the study of a defect (r2SCAN+rVV10, against HSE06's band edges) predicts that an I interstitial defect in tetragonal In₃Hg₂Ag₃Te₈ (space group P4̄) has a defect formation energy for a midgap Fermi level, minimized over the allowed atomic chemical potentials of 2.19 eV and an energy to form the interstitial from its elemental reservoir at a mid-gap Fermi level of 1.13 eV.

the study of a defect (r2SCAN, against HSE06's band edges) predicts that a Zn interstitial defect in cubic PdSi₆₄ (space group P4̄3m) has a defect formation energy for a midgap Fermi level, minimized over the allowed atomic chemical potentials of 2.50 eV and an energy to form the interstitial from its elemental reservoir at a mid-gap Fermi level of 2.33 eV.

the study of a defect (r2SCAN, against HSE06's band edges, with one trapped carrier's self-interaction removed) predicts that Se-site As in cubic Be₃ZnSe₄ (space group P4̄3m) has a defect formation energy for a midgap Fermi level, minimized over the allowed atomic chemical potentials of 0.44 eV.

the study of a defect (r2SCAN, against HSE06's band edges) gives interstitial F in CuBC4N4 (space group P-43m) a defect formation energy for a midgap Fermi level, minimized over the allowed atomic chemical potentials of 1.62 eV and an energy to form the interstitial from its elemental reservoir at a mid-gap Fermi level of -1.45 eV.

the study of a defect (r2SCAN, against HSE06's band edges) gives As on Se's site in ZnAlAsSe (space group R3m) a defect formation energy for a midgap Fermi level, minimized over the allowed atomic chemical potentials of 0.03 eV.

the study of a defect (r2SCAN, against HSE06's band edges) gives interstitial F in HgCdSeS (space group R3m) a defect formation energy for a midgap Fermi level, minimized over the allowed atomic chemical potentials of 0.92 eV and an energy to form the interstitial from its elemental reservoir at a mid-gap Fermi level of -2.01 eV.

the study of a defect (r2SCAN, against HSE06's band edges) gives a Mg interstitial defect in orthorhombic AgPS (space group Pnma) a defect formation energy for a midgap Fermi level, minimized over the allowed atomic chemical potentials of 3.24 eV and an energy to form the interstitial from its elemental reservoir at a mid-gap Fermi level of 0.21 eV.

the study of a defect (r2SCAN, against HSE06's band edges) gives a Se interstitial defect in rhombohedral HfSr₄O₆ (space group R3̄c) a defect formation energy for a midgap Fermi level, minimized over the allowed atomic chemical potentials of 2.94 eV and an energy to form the interstitial from its elemental reservoir at a mid-gap Fermi level of 2.30 eV.

the study of a defect (r2SCAN, against HSE06's band edges) gives Ta-site Ni in LiNbO3-type TaLiO₃ a defect formation energy for a midgap Fermi level, minimized over the allowed atomic chemical potentials of 1.63 eV.

the study of a defect (r2SCAN, against HSE06's band edges) gives a Li interstitial defect in monoclinic Zn₃TeS₂ (space group Cc) a defect formation energy for a midgap Fermi level, minimized over the allowed atomic chemical potentials of 0.65 eV and an energy to form the interstitial from its elemental reservoir at a mid-gap Fermi level of -0.63 eV.

the study of a defect (r2SCAN+rVV10, against HSE06's band edges) predicts that a H interstitial defect in monoclinic TiCu₂Se₃ (space group C2/m) has a defect formation energy for a midgap Fermi level, minimized over the allowed atomic chemical potentials of 1.69 eV.

the study of a defect (r2SCAN, against HSE06's band edges) predicts that a Ni interstitial defect in orthorhombic SnSr₂O₄ (space group Cmce) has a defect formation energy for a midgap Fermi level, minimized over the allowed atomic chemical potentials of 2.17 eV and an energy to form the interstitial from its elemental reservoir at a mid-gap Fermi level of 2.17 eV.

the study of a defect (r2SCAN, against HSE06's band edges) gives a C interstitial defect in monoclinic Zn₂CaSrAs₃ (space group C2/m) a defect formation energy for a midgap Fermi level, minimized over the allowed atomic chemical potentials of 4.10 eV and an energy to form the interstitial from its elemental reservoir at a mid-gap Fermi level of 4.10 eV.

the study of a defect (r2SCAN, against HSE06's band edges, with one trapped carrier's self-interaction removed) gives Si-site Al in X2-Y₂SiO₅ (space group C2/c) a defect formation energy for a midgap Fermi level, minimized over the allowed atomic chemical potentials of -0.01 eV.

the study of a defect (r2SCAN, against HSE06's band edges, with one trapped carrier's self-interaction removed) predicts that interstitial Zn in Al4SiC4 (space group P63mc) has a defect formation energy for a midgap Fermi level, minimized over the allowed atomic chemical potentials of 3.46 eV and an energy to form the interstitial from its elemental reservoir at a mid-gap Fermi level of 3.46 eV.

the study of a defect (r2SCAN, against HSE06's band edges, with one trapped carrier's self-interaction removed) gives a Li-site vacancy in β-GaLiO₂ a defect formation energy for a midgap Fermi level, minimized over the allowed atomic chemical potentials of 1.62 eV.

the study of a defect (r2SCAN+rVV10, against HSE06's band edges) predicts that a C interstitial defect in monoclinic Cd₂MgTe₃ (space group Cc) has a defect formation energy for a midgap Fermi level, minimized over the allowed atomic chemical potentials of 5.09 eV and an energy to form the interstitial from its elemental reservoir at a mid-gap Fermi level of 5.09 eV.

the study of a defect (r2SCAN+rVV10, against HSE06's band edges, with one trapped carrier's self-interaction removed) predicts that As-site C in orthorhombic GaCa₃As₃ (space group Pnma) has a defect formation energy for a midgap Fermi level, minimized over the allowed atomic chemical potentials of 2.69 eV.

the study of a defect (r2SCAN, against HSE06's band edges) gives a N interstitial defect in orthorhombic Ru₂Si₃ (space group Pbcn) a defect formation energy for a midgap Fermi level, minimized over the allowed atomic chemical potentials of 3.98 eV and an energy to form the interstitial from its elemental reservoir at a mid-gap Fermi level of 2.10 eV.

the study of a defect (r2SCAN, against HSE06's band edges) gives Zr-site Mn in monoclinic Ti₃Zr₅Pb₈O₂₄ (space group Pm) a defect formation energy for a midgap Fermi level, minimized over the allowed atomic chemical potentials of 0.27 eV.

the study of a defect (r2SCAN, against HSE06's band edges) predicts that As-site Ge in cubic AlGa₇As₈ (space group F4̄3m) has a defect formation energy for a midgap Fermi level, minimized over the allowed atomic chemical potentials of 0.17 eV.

the study of a defect (r2SCAN, against HSE06's band edges) predicts that a Mg interstitial defect in orthorhombic Ga₆Ca₅O₁₄ (space group Cmc2₁) has a defect formation energy for a midgap Fermi level, minimized over the allowed atomic chemical potentials of -0.04 eV and an energy to form the interstitial from its elemental reservoir at a mid-gap Fermi level of -2.35 eV.

the study of a defect (r2SCAN+rVV10, against HSE06's band edges) predicts that As-site Sb in monoclinic As₄S₅ (space group P2₁/m) has a defect formation energy for a midgap Fermi level, minimized over the allowed atomic chemical potentials of 0.23 eV.

the study of a defect (r2SCAN, against HSE06's band edges) gives Ti-site Co in cubic V₂TiO₇ (space group Pa3̄) a defect formation energy for a midgap Fermi level, minimized over the allowed atomic chemical potentials of 1.49 eV.

the study of a defect (r2SCAN+rVV10, against HSE06's band edges) gives Fe on Sc's site in Ba3ScBi3 (space group Cmce) a defect formation energy for a midgap Fermi level, minimized over the allowed atomic chemical potentials of 1.41 eV.

the study of a defect (r2SCAN, against HSE06's band edges, with one trapped carrier's self-interaction removed) predicts that P-site Si in rhombohedral AlZnPSe (space group R3m) has a defect formation energy for a midgap Fermi level, minimized over the allowed atomic chemical potentials of 0.95 eV.

the study of a defect (r2SCAN, against HSE06's band edges) gives a Cu interstitial defect in orthorhombic BaGe₂O₅ (space group Cmce) a defect formation energy for a midgap Fermi level, minimized over the allowed atomic chemical potentials of 2.04 eV and an energy to form the interstitial from its elemental reservoir at a mid-gap Fermi level of 2.04 eV.

the study of a defect (r2SCAN, against HSE06's band edges, with one trapped carrier's self-interaction removed) predicts that In on Si's site in 3C-SiC (space group F-43m) has a defect formation energy for a midgap Fermi level, minimized over the allowed atomic chemical potentials of 3.71 eV.

the study of a defect (r2SCAN, against HSE06's band edges) predicts that a Se interstitial defect in cubic CaSr₃O₄ (space group Pm3̄m) has a defect formation energy for a midgap Fermi level, minimized over the allowed atomic chemical potentials of 4.38 eV and an energy to form the interstitial from its elemental reservoir at a mid-gap Fermi level of 3.74 eV.

the study of a defect (r2SCAN, against HSE06's band edges) predicts that Pd-site Al in vysotskite (PdS) has a defect formation energy for a midgap Fermi level, minimized over the allowed atomic chemical potentials of 0.10 eV.

the study of a defect (r2SCAN, against HSE06's band edges) predicts that Sn-site Ag in α-PbO2-type SnO₂ has a defect formation energy for a midgap Fermi level, minimized over the allowed atomic chemical potentials of 3.85 eV.

the study of a defect (r2SCAN+rVV10, against HSE06's band edges) predicts that B-site Be in tetragonal B₂CS (space group I4̄2d) has a defect formation energy for a midgap Fermi level, minimized over the allowed atomic chemical potentials of 1.95 eV.